amorphous-phase InGaZnO4, O atom (bonded to 3 In and 2 Ga; 3.95 Å from the defect) at interstitial H (charge -1; as a hydroxyl; nearest metals Zn at 2.4 Å, Zn at 2.5 Å, In at 2.6 Å, Zn at 3.0 Å and Ga at 3.4 Å) by LAK on r2SCAN geometries (remark: such values missed their lab check; a learned potential made the glass; metals trap two of the electrons, and in HSE06 such forms are almost never as stable as charge +1; the sign means little, as η is near 1) -> ¹⁷O quadrupole coupling constant (C_Q) 2.69 MHz